DFT results

According to r2SCAN+rVV10//rev-vdW-DF2, SiH$_2$I$_2$* dissociation to SiHI$_2$* + H* over Si-precovered, Si-terminated tetragonal MoSi$_2$(112) (16.9 adatoms/nm²) (surface cell area 1.24 nm²) (remark: not checked against measurements; the surface itself rearranges; the layer rearranges into a lower form than its reference; the layer has a lower arrangement that the search missed) has a reaction energy relative to isolated adsorbed species, without coadsorbate interactions of -1.61 eV.
At the r²SCAN level, substitutional Sc on the Al site at the (111) intrinsic stacking fault in AlAs (F-43m) (in the q = 0 charge state) (remark: not checked against measurements) shows a segregation energy at the site closest to the fault plane (negative = bound) of -0.081 eV and a Δγ per 1% of sites (dilute random solution estimate) of -1.6 mJ/m².
At the PBEsol on rescaled r2SCAN geometries level, nitrogen at an interstitial site in Ru$_2$Al$_3$ (I4/mmm) (P_NH$_3$ = P_H$_2$ = 1 bar, solid solution only, compounds not considered) (remark: not checked against measurements) shows a log₁₀ c$_{eq}$ (dissolved N atoms per host atom, T = 100 °C) of -14.9, a log₁₀ c$_{eq}$ (dissolved N atoms per host atom, T = 400 °C) of -7.9 and a log₁₀ c$_{eq}$ (dissolved N atoms per host atom, T = 800 °C) of -4.5.
According to HISS, the carbon interstitial (C_i) in the vicinity of the SiO$_2$–4H-SiC(1-100) interface (0.1 Å into the amorphous SiO2 from interface 1, bonded to 1 C + 1 O + 1 Si at charge +2, bonded to 1 C + 3 Si at charge -2) (remark: one site in one model; a metastable level in HSE06; includes a wider rearrangement of the stack; the same calculation in HSE06 missed its lab check) has a thermodynamic transition level ε(+1/0) relative to the 4H-SiC valence band maximum of 1.22 eV.